First-principles data

compound & symmetry & method & largest principal refractive index & average Born effective charge of In [e] \\
\hline
NaInSe₂ (sodium indium selenide) & No. 227 & derived from perturbation theory for the dielectric response (r2SCAN) & 2.58 & 3.38 \\
InSiS3 & P-31m & derived from perturbation theory for the dielectric response (r2SCAN) & 2.65 & 3.30 \\